Compound; Space group; Theory; Remark; Magnetization M [μB per atom]
trigonal LiMnRh₄Al₆; #164; r2SCAN; -; 0.00
tetragonal NdYSc₂O₆; #105; r2SCAN; 4f moments left out; 0.00